DFT results

O interstitial at the asymmetric Σ75 (3 -4 0)/(2 -11 10) GB (θ = 52.2°) in CsCl-structured NiAl, site ranked 17 of 141 from the most stable by a learned potential, 0.81 solute atoms per nm²
functional: PBEsol
remark: not checked against measurements; may depend on the cell's size
energy change on segregation from the most stable site in bulk NiAl (negative for binding): -1.28 eV